Simulation summary

TaSbO5 [Pm], +1.6% biaxial (100) strain at constant perpendicular cell length by DFT-LDA (remark: doubtful) → hole mass (harmonic mean over directions) 1.880 m_e